r²SCAN+rVV10 gives CO on unpassivated hexagonal La<sub>2</sub>O<sub>3</sub>(0001) (associative (non-dissociative) adsorption at 0.83 nm⁻²) a ΔE<sub>ads</sub> (negative means binding) of -0.31 eV.
HSE06 on r²SCAN geometries predicts that crystalline SiGe (F-43m) containing 6.25 Ga_Ge impurities per hundred Ge sites (1.5×10²¹ cm⁻³) (chemically ordered alloy, periodic neutral impurities, r2SCAN lattice of the undoped host, spin-orbit coupling neglected) (remark: not checked against measurements) has a hole Fermi energy measured down from the top of the valence band of 0.427 eV and an E<sub>C</sub> − E<sub>F</sub> of 1.422 eV.
HSE06 on r²SCAN geometries predicts that an In atom (bonded to 6 O at 2.09 to 2.32 Å) in amorphous In-Ga-Zn-O (In:Ga:Zn = 5:1:6) (melt-quench model no. 1, without defects) (remark: such values missed their lab check, which had only other elements; a learned potential made the glass) has a C_Q(¹¹⁵In) of 196 MHz.
HSE06-D3(BJ)//r²SCAN+rVV10 gives the reaction SiH3* → SiH* + H2(g) (elimination from an adsorbed fragment; the group's H leaves with one of its own H atoms) at the two atoms of one dimer (Si-SiH3 and Si-H) on otherwise H-covered Si(001)-2×1 (2.36 nm² cell) (remark: not checked against measurements) an activation energy of 2.08 eV, an E<sub>a</sub>,rev (from adsorbed products) of 0.08 eV and an overall energy barrier including desorption (largest rise from any state to a later one) of 2.16 eV.
ωB97M-V//ωB97X-D3(BJ) gives gaseous Ti(C5Me5)(OMe)2⁻ (singlet, anion of: dimethoxo(pentamethylcyclopentadienyl)titanium) (remark: a ground state's spin is unsure; more diffuse functions might bind the anion more; the ion is at best metastable) a ΔE(singlet → triplet) excluding zero-point energy of 0.09 eV.
ωB97M-V/C-PCM//B3LYP-D4 predicts that the aqueous cleavage of the Ge-Si bond of GeH2-Si on an edge of a ten-atom cage cut from silicon and capped with H, as on a (100) face, with Si elsewhere (a cluster model of SiGe) by HF (with 3 extra water molecules treated explicitly, 1 mol L⁻¹ etchant, direct pathway involving no adduct) (remark: this method missed its lab check; the change with temperature is unreliable; ωB97M-V's barriers for Ge and SiGe are far above those from measured etch rates) has a per-bond log10 TST rate (rate in s⁻¹) for 1 M etchant at T = 80 °C of -16.6.
r²SCAN+rVV10 predicts that a free-standing SnO<sub>2</sub>(101) thin film (rutile, P42/mnm, 6 cation layers) (surface substitution 3 O → 2 N, coverage 1 per 27 Å² on each side) (remark: not checked against measurements) has an interlayer relaxation between cation layers 1 and 2 relative to the bulk (numbered from the surface, averaged over both faces) of -16.9 %, an interlayer relaxation between cation layers 2 and 3 relative to the bulk (numbered from the surface, averaged over both faces) of 0.6 % and an interlayer relaxation between cation layers 3 and 4 relative to the bulk (numbered from the surface, averaged over both faces) of -0.2 %.
HSE06 hybrid DFT gives Ca and Hf co-doped wurtzite Al<sub>0.75</sub>Sc<sub>0.25</sub>N (8.33% and 8.33% of cation sites, respectively) (zero external stress, random alloy modelled by one Al<sub>28</sub>Sc<sub>12</sub>Hf<sub>4</sub>Ca<sub>4</sub>N<sub>48</sub> SQS) (remark: the same calculation in r2SCAN+rVV10 missed its lab check) a k<sub>t</sub>^2 of 22.8 %.
scalar-relativistic LDA gives an isolated pair of neutral Ba and Re atoms (lowest electronic state found, spin-unrestricted) (remark: unlike r2SCAN's) a number of spin-up minus spin-down electrons with the atoms 0.7 Å apart of 1.
optB88-vdW//PBE0-D3(BJ) predicts that the gas-phase reaction CH3NH2 → CH2NH2 + H (remark: not checked against measurements) has a reaction enthalpy at 298 K of 374.4 kJ mol⁻¹.
DFT-LDA predicts that polar orthorhombic (Pca21) HfO2 with Ni on 3.12% of the cation sites and compensating vacancies on 1.56% of the O sites (stress-free, one quasi-random Hf31NiO63 cell) (remark: not checked against measurements) has a cell length a of 5.178 Å, a b-axis lattice constant of 4.973 Å and a lattice parameter c of 5.008 Å.
transition-state theory on ωB97M(2)//PBE0-D3(BJ) with Lindemann falloff gives the gas-phase reaction EtCpH → cyclo[C(CHCH3)CHCHCHCH] + H2 (EtCpH: 1-ethylcyclopentadiene) (remark: the same calculation in ωB97M-V missed its lab check on main-group rates) a log10(k/s⁻¹) at 300 °C and 100 Pa N<sub>2</sub> of -24.0.